Zr2N2Te [Cmcm, orthorhombic]; r2SCAN meta-GGA; electronic DOS in a window of about ±0.4 eV centered on the Fermi energy: 0.094 states/eV per atom
Sr2MgAu4Ge3 [P-4m2, tetragonal], silver-on-gold substitution (Ag_Au) (site 1 of 3), 1 in every 16 substituted; HISS; electronic DOS in a window of about ±0.4 eV centered on the Fermi energy: 0.310 states/eV per atom
NbAuAl2 [P4/mmm, tetragonal]; HSE06 hybrid DFT; electronic DOS in a window of about ±0.4 eV centered on the Fermi energy: 0.247 states/eV per atom
Sr3MgO [Pm-3m, cubic], neutral strontium vacancy (V_Sr), 40-atom supercell; DFT (PBEsol); electronic DOS in a window of about ±0.4 eV centered on the Fermi energy: 0.714 states/eV per atom